Simulation summary

Al3Pd [Pnma, No. 62], V_Al[0] center (site 2 of 2), supercell of 32 atoms, under palladium-rich conditions by optB88-vdW (remark: doubtful: it includes the strain energy of another functional's geometry) → energy of formation 0.4 eV